Calculated properties

With r²SCAN+rVV10, we obtain for (Al, F) co-doped rutile TiO2 with 2 Al replacing Ti and 2 F replacing O in 8 formula units (lowest-energy config. found, stress = 0, SG Cm) (remark: not checked against measurements) an effective coordination number of Ti of 5.5, a maximum Ti displacement from the ideal position of 0.29 Å, a maximum O displacement from the ideal position of 0.09 Å and a maximum F displacement from the ideal position of 0.09 Å.
With HSE06 at r²SCAN's lattice, we obtain for a carbon-for-silicon substitution paired with a tin-for-silicon substitution in α-quartz SiO2 (charge 0, C1 symmetry, local vibrational mode: the highest of 5, in a phonon gap) (remark: its lab check passed, but had no case like this; the structure may be metastable in r2SCAN) a harmonic frequency ω of 1054 1/cm.
With DFT-r2SCAN, we obtain for a vacancy on the calcium sublattice in alpha-CaF2 (charge -2, atom: Ca with 8 F at 2.25 to 2.40 Å, 3.8 Å from the defect) a Ca Bader charge q (ground state) of 1.69 e and a change in Ca Bader charge relative to the perfect crystal of 0.00 e.
Calculations on hydrogen at an interstitial site paired with oxygen at an interstitial site in zinc blende SiGe (F-43m, cubic) (an ordered alloy, charge +1, C1 symmetry, local vibrational mode: the 3rd highest of 5 found about its light atoms) with HSE06 at r²SCAN's lattice (remark: further local modes may be missing) yield a harmonic mode frequency ω (64-site supercell, Brillouin zone sampled at one point) of 756 1/cm.
With RPBE + transition-state theory with r²SCAN vibrations, we obtain for CuAl2 (I4/mcm, tetragonal) (stoichiometric composition) (remark: the same calculation in r2SCAN missed its lab check on diffusion in compounds; a lower path may exist) an Ea(Al, ⊥ c, 300 °C) for net transport, non-tracer of 1.72 eV, a log10 of the mass-transport (not tracer) diffusion coefficient of Al in cm²/s at 100 °C in the basal plane of -24.1, a log10 of the mass-transport (not tracer) diffusion coefficient of Al in cm²/s at 300 °C in the basal plane of -16.1 and a log10 of the mass-transport (not tracer) diffusion coefficient of Al in cm²/s at 400 °C in the basal plane of -13.8.
With optB88-vdW//rev-vdW-DF2, we obtain for the conversion of molecularly adsorbed N2 to 2 surface-bound N atoms on Si-terminated MoSi2(112) (tetragonal phase, preadsorbed N areal density 9.7 nm⁻²) (simulation cell of 1.24 nm² in the surface plane) (remark: not checked against measurements; the surface itself rearranges; the layer rearranges into a lower form than its reference; the layer has a lower arrangement that the search missed; may include a further rebuilding of the surface) a reaction energy at infinite separation of the adsorbed species of -0.98 eV.
Calculations on RuCl4(ad) + SiI3(ad) → RuCl3(ad) + SiClI3(ad) on RuSi(110) (CsCl prototype, Ru/Si termination) with r²SCAN+rVV10//rev-vdW-DF2 (remark: this method puts whole depositions too far uphill) yield a reaction energy at infinite separation of the adsorbed species of 1.29 eV.
Calculations on an N atom (bonded to N and O) of intact adsorbed N2O on bare RuAl(110) surface (surface coverage 1.00 nm⁻²) with PBEsol ΔSCF on r²SCAN+rVV10 geometries (remark: its lab check passed, but had no case like this; at best metastable, as a reacted form is lower) yield a N 1s core-level binding energy relative to EF (calibrated against one experimental peak) of 399.33 eV.